Simulation summary

compound	symmetry	system	theory	density of states within about 0.4 eV of the Fermi energy [states/eV per atom]	spin polarisation near the Fermi level [%]	total magnetic moment per cell [μB]	maximum atom-resolved spin moment [μB]
BaSrCaFeO₆	F4̄3m	point defect Sc_Ca, 1 of 4 replaced	DFT-LDA	0.523	-17.97	15.15	2.175